Computed values

1. MgPbSSe in #160, -2.4% isotropic strain within the (11-20) plane: DFT-PBE out-of-plane strain ε⊥ for the (11-20) orientation 2.174 %
2. trigonal Te, -0.75% isotropic strain within the (11-20) plane: PBE+D3(BJ) out-of-plane strain ε⊥ for the (11-20) orientation 0.614 %
3. Hf2TiSe6 in #164, +1.6% isotropic strain within the (11-20) plane: PBE+D3(BJ) out-of-plane strain ε⊥ for the (11-20) orientation -0.422 %
4. Pd5Hg in P3m1, +1% biaxial strain in the (11-20) plane: DFT-PBE out-of-plane strain ε⊥ for the (11-20) orientation -1.257 %
5. hexagonal close-packed Zn, +2.25% isotropic strain within the (11-20) plane: DFT-PBEsol out-of-plane strain ε⊥ for the (11-20) orientation -0.844 %
6. Cd2ZnSe3 in P3m1, +1.5% biaxial strain in the (11-20) plane: DFT-PBEsol out-of-plane strain ε⊥ for the (11-20) orientation -1.525 %
7. ordered NiGe0.25Si0.75 in #146, -0.5% isotropic strain within the (11-20) plane: DFT-PBEsol out-of-plane strain ε⊥ for the (11-20) orientation 0.537 %
8. RhCo in #187, +1% isotropic strain within the (11-20) plane: DFT-PBEsol out-of-plane strain ε⊥ for the (11-20) orientation -0.634 %
9. NiAs-type CrTe, +1.2% isotropic strain within the (11-20) plane: DFT-PBEsol out-of-plane strain ε⊥ for the (11-20) orientation -0.806 %
10. SiO2 in #180, -1% isotropic strain within the (11-20) plane: DFT-r2SCAN out-of-plane strain ε⊥ for the (11-20) orientation 1.041 %
11. Ti6ZnSn in #187, +0.5% isotropic strain within the (11-20) plane: DFT-PBEsol out-of-plane strain ε⊥ for the (11-20) orientation -0.443 %
12. NaAg2Br2I in #156, +1% isotropic strain within the (11-20) plane: DFT-PBEsol out-of-plane strain ε⊥ for the (11-20) orientation -1.139 %
13. wurtzite AlSb, +2.4% isotropic strain within the (11-20) plane: DFT-PBE out-of-plane strain ε⊥ for the (11-20) orientation -1.288 %
14. ordered Ge0.75Si0.25 in #160, +2.4% isotropic strain within the (11-20) plane: DFT-PBEsol out-of-plane strain ε⊥ for the (11-20) orientation -1.057 %
15. ordered Ge0.625Sn0.375 in #156, -2% isotropic strain within the (11-20) plane: DFT-PBE out-of-plane strain ε⊥ for the (11-20) orientation 1.241 %
16. Hf3TaNb2C6 in #164, -2.4% isotropic strain within the (11-20) plane: DFT-PBE out-of-plane strain ε⊥ for the (11-20) orientation 1.338 %
17. Pt2Cu3 in #166, +1% isotropic strain within the (11-20) plane: DFT-PBE (remark: doubtful) out-of-plane strain ε⊥ for the (11-20) orientation -0.689 %
18. Li16Nb2N8O in #148, -0.75% isotropic strain within the (11-20) plane: DFT-PBE out-of-plane strain ε⊥ for the (11-20) orientation 0.454 %
19. TiSi2TaC4 in #156, +0.8% isotropic strain within the (11-20) plane: DFT-PBE out-of-plane strain ε⊥ for the (11-20) orientation -0.457 %
20. BaMoS3 in #194, -1.6% isotropic strain within the (11-20) plane: DFT-PBEsol out-of-plane strain ε⊥ for the (11-20) orientation 1.263 %
21. TaW2Mo3N6 in #156, -0.75% isotropic strain within the (11-20) plane: DFT-PBEsol out-of-plane strain ε⊥ for the (11-20) orientation 1.092 %
22. CdHgAsI in #160, +0.75% isotropic strain within the (11-20) plane: DFT-PBE out-of-plane strain ε⊥ for the (11-20) orientation -0.748 %
23. hexagonal WSi2 in #180, +2% isotropic strain within the (11-20) plane: DFT-r2SCAN out-of-plane strain ε⊥ for the (11-20) orientation -0.960 %
24. wurtzite LiF, +2% isotropic strain within the (11-20) plane: DFT-PBEsol out-of-plane strain ε⊥ for the (11-20) orientation -1.935 %